Calculated properties

crystal	case	theory	remark	shortest bond length between an Cl atom of the adsorbate and an S atom of the surface [Å]	min. d(H···Cl), H-bond with surface S-H as the donor [Å]
atomic Cl adsorbed on zinc-blende ZnS(110), with one H2S for each top Zn, a third of them split into SH and H	coverage 0.82 per nm²	r²SCAN+rVV10	the surface is metastable, as it has a lower form; at best metastable, as a reacted form is lower in r2SCAN+rVV10	2.63	2.00